DFT results

formula & system & method & remark & work function of the uncoated surface [eV] \\
\hline
clean iridium (111) surface & ordered monolayer of the alkyne C10H18 (R-C≡CH → RCC* + ½ H2, R = octyl), 4.49 molecules per nm², 2 per cell & rev-vdW-DF2 & not checked against measurements & 5.79 \\